Computed values

Formula	Symmetry	Theory	Result
SrPdWO$_6$	#149	DFT-r2SCAN	powder SHG coefficient 3.77 pm/V; maximum SHG coefficient d for parallel pump and harmonic polarizations 5.46 pm/V; Miller's rule coefficient Δ 0.052 pm/V
Ba$_7$Cl$_2$F$_{12}$	#174	DFT-r2SCAN	powder SHG coefficient 0.11 pm/V; maximum SHG coefficient d for parallel pump and harmonic polarizations 0.16 pm/V; Miller's rule coefficient Δ 0.029 pm/V
AgInGeS4	I-4	DFT-r2SCAN	powder SHG coefficient 21.0 pm/V; maximum SHG coefficient d for parallel pump and harmonic polarizations 28.7 pm/V; Miller's rule coefficient Δ 0.196 pm/V
NaI3O8	P-4	DFT-r2SCAN	powder SHG coefficient 5.72 pm/V; maximum SHG coefficient d for parallel pump and harmonic polarizations 7.81 pm/V; Miller's rule coefficient Δ 0.275 pm/V
Ba4ZrTi3O12	I4mm	DFT-r2SCAN	powder SHG coefficient 6.76 pm/V; maximum SHG coefficient d for parallel pump and harmonic polarizations 8.10 pm/V; Miller's rule coefficient Δ 0.086 pm/V
Zn3(BO3)(PO4)	Cm	DFT-r2SCAN	powder SHG coefficient 0.54 pm/V; maximum SHG coefficient d for parallel pump and harmonic polarizations 0.99 pm/V; Miller's rule coefficient Δ 0.060 pm/V
CuMg$_2$GaS$_4$	#121	DFT-r2SCAN	powder SHG coefficient 1.80 pm/V; maximum SHG coefficient d for parallel pump and harmonic polarizations 2.46 pm/V; Miller's rule coefficient Δ 0.024 pm/V
La3CuGeS7	P63	DFT-r2SCAN	powder SHG coefficient 5.26 pm/V; maximum SHG coefficient d for parallel pump and harmonic polarizations 5.91 pm/V; Miller's rule coefficient Δ 0.028 pm/V
Sn$_3$(PO$_4$)F$_3$	#146	DFT-r2SCAN	powder SHG coefficient 1.00 pm/V; maximum SHG coefficient d for parallel pump and harmonic polarizations 1.46 pm/V; Miller's rule coefficient Δ 0.074 pm/V
BaNdZn$_3$GaO$_7$	#186	DFT-r2SCAN	powder SHG coefficient 0.94 pm/V; maximum SHG coefficient d for parallel pump and harmonic polarizations 2.24 pm/V; Miller's rule coefficient Δ 0.042 pm/V
zinc-blende BeSe	F-43m	DFT-r2SCAN	powder SHG coefficient 2.95 pm/V; maximum SHG coefficient d for parallel pump and harmonic polarizations 4.03 pm/V; n 2.36; Miller's rule coefficient Δ 0.031 pm/V
Mg$_2$HgS$_3$	#43	DFT-r2SCAN	powder SHG coefficient 10.4 pm/V; maximum SHG coefficient d for parallel pump and harmonic polarizations 14.4 pm/V; Miller's rule coefficient Δ 0.181 pm/V
beta-Ag$_2$HgI$_4$	-	DFT-r2SCAN	powder SHG coefficient 26.5 pm/V; maximum SHG coefficient d for parallel pump and harmonic polarizations 36.1 pm/V; Miller's rule coefficient Δ 0.348 pm/V
MgTiIrGa	#216	DFT-r2SCAN	powder SHG coefficient 19.4 pm/V; maximum SHG coefficient d for parallel pump and harmonic polarizations 26.5 pm/V; n 4.402; Miller's rule coefficient Δ 0.003 pm/V
CaAs$_2$S$_4$	#1	DFT-r2SCAN	powder SHG coefficient 71.0 pm/V; maximum SHG coefficient d for parallel pump and harmonic polarizations 158 pm/V; Miller's rule coefficient Δ 0.291 pm/V
SrSiTeO$_6$	#149	DFT-r2SCAN	powder SHG coefficient 2.04 pm/V; maximum SHG coefficient d for parallel pump and harmonic polarizations 2.95 pm/V; Miller's rule coefficient Δ 0.209 pm/V
MgGaAlTe$_2$Se$_2$	#5	DFT-r2SCAN	powder SHG coefficient 26.3 pm/V; maximum SHG coefficient d for parallel pump and harmonic polarizations 39.3 pm/V; Miller's rule coefficient Δ 0.177 pm/V
KLiBeF$_4$	#173	DFT-r2SCAN	powder SHG coefficient 0.10 pm/V; maximum SHG coefficient d for parallel pump and harmonic polarizations 0.17 pm/V; Miller's rule coefficient Δ 0.206 pm/V
β-SnWO$_4$	-	DFT-r2SCAN	powder SHG coefficient 0.16 pm/V; maximum SHG coefficient d for parallel pump and harmonic polarizations 0.22 pm/V; n 2.003; Miller's rule coefficient Δ 0.006 pm/V
Mg$_2$GaVO$_6$	#146	DFT-r2SCAN	powder SHG coefficient 8.92 pm/V; maximum SHG coefficient d for parallel pump and harmonic polarizations 12.3 pm/V; Miller's rule coefficient Δ 0.170 pm/V
BaTa$_6$O$_{16}$	#38	DFT-r2SCAN	powder SHG coefficient 1.42 pm/V; maximum SHG coefficient d for parallel pump and harmonic polarizations 1.97 pm/V; Miller's rule coefficient Δ 0.022 pm/V
ZnSe	R3m	DFT-r2SCAN	powder SHG coefficient 14.3 pm/V; maximum SHG coefficient d for parallel pump and harmonic polarizations 25.8 pm/V; Miller's rule coefficient Δ 0.092 pm/V
ZnBeSe2	P-4m2	DFT-r2SCAN	powder SHG coefficient 8.00 pm/V; maximum SHG coefficient d for parallel pump and harmonic polarizations 10.9 pm/V; Miller's rule coefficient Δ 0.065 pm/V
chalcopyrite CuGaS$_2$	-	DFT-r2SCAN	powder SHG coefficient 12.2 pm/V; maximum SHG coefficient d for parallel pump and harmonic polarizations 16.6 pm/V; Miller's rule coefficient Δ 0.046 pm/V
Ca2Ta2O7	Cmc21	DFT-r2SCAN	powder SHG coefficient 1.14 pm/V; maximum SHG coefficient d for parallel pump and harmonic polarizations 1.73 pm/V; Miller's rule coefficient Δ 0.036 pm/V
BaAgGaF6	P312	DFT-r2SCAN	powder SHG coefficient 0.08 pm/V; maximum SHG coefficient d for parallel pump and harmonic polarizations 0.11 pm/V; Miller's rule coefficient Δ 0.041 pm/V
GeO2	Ama2	DFT-r2SCAN	powder SHG coefficient 1.57 pm/V; maximum SHG coefficient d for parallel pump and harmonic polarizations 2.23 pm/V; Miller's rule coefficient Δ 0.387 pm/V
C4H8ClLiO2	P212121	DFT-r2SCAN	powder SHG coefficient 0.02 pm/V; maximum SHG coefficient d for parallel pump and harmonic polarizations 0.03 pm/V; Miller's rule coefficient Δ 0.009 pm/V
DyCuS$_2$	#62	DFT-r2SCAN	powder SHG coefficient 0.00 pm/V; maximum SHG coefficient d for parallel pump and harmonic polarizations 0.00 pm/V
LaYCu$_2$O$_2$Se$_2$	#99	DFT-r2SCAN	powder SHG coefficient 4.42 pm/V; maximum SHG coefficient d for parallel pump and harmonic polarizations 5.23 pm/V; Miller's rule coefficient Δ 0.019 pm/V
Zn$_2$Mo$_3$O$_8$	#186	DFT-r2SCAN	powder SHG coefficient 10.8 pm/V; maximum SHG coefficient d for parallel pump and harmonic polarizations 12.6 pm/V; Miller's rule coefficient Δ 0.076 pm/V
NdP3O9·3H2O	P-6	DFT-r2SCAN	powder SHG coefficient 0.16 pm/V; maximum SHG coefficient d for parallel pump and harmonic polarizations 0.24 pm/V; Miller's rule coefficient Δ 0.046 pm/V